Crystal	Symmetry	Case	Method	Remark	Electron effective mass [m₀]	experimental value
KLaTi2O6	P4/mmm	-3% biaxial strain in the (100) plane	LDA	-	0.56	-
Ge1 Mg1 O6 Si1 Zn1	R3	uniaxial ε_[0001] = +1%, ε_⊥ = 0	PBE	-	0.32	-
Ga1 La1 Li2 O4	C2/m	at a pressure of 10 GPa	PBE	-	0.50	-
CsKHCl	P4mm	+2.4% uniaxial strain along [001]	optB88-vdW	-	0.87	-
4H-SiC	P63mc	-1.5% biaxial strain in the (10-10) plane	PBEsol	-	0.34	unstrained SiC (4H, P63mc): electron mass 0.36 m_e (conductivity)
Cd1 Hg2 S5 Zn2	Imm2	(010) biaxial strain, ε = -1.5%	PBE+D3(BJ)	-	0.09	-
HZO	P2_1/m	shear strain of +6.75% between the [100] and [010] directions	PBE	-	0.93	-
Al3 B2 Ga1 N6	P3m1	-	LDA	-	0.51	-
Sr2ScNbO6	I4/m	+3% uniaxial strain along [100], other dimensions held	r2SCAN	doubtful: the result may have an error that comes from the set-up or the analysis	0.78	-
Ba2BiTaO6	Pmm2	-	PBEsol	-	1.21	-
La1 Na1 O6 Zr2	I-42m	-	PBEsol	doubtful	1.39	-
N5 Sc2 Y3	R-3m	-	r2SCAN+rVV10	-	0.22	-